[r2SCAN meta-GGA] C1 Ge1 Si2(11-20) surface (R3m), 3.4 Å film: calculated band gap = 0.8 eV
[revPBE] Cd1 F1 P1 Zn1(11-20) surface (P-6m2), 8.1 Å film: ionization energy = 5.0 eV